[GGA-PBEsol] face-centered cubic Zr (remark: doubtful): mean distance from the Zr site to its 12 nearest neighbours = 3.158 Å